* rhombohedral Sc$_{2}$ZnAl$_{3}$ [R$\bar{3}$m], -0.75% biaxial strain parallel to (0001): AM05 volume 17 Å³/atom
* orthorhombic BaCa$_{5}$HfO$_{8}$ [Immm]: MACE-MPA-0 (machine-learned potential) volume 16 Å³/atom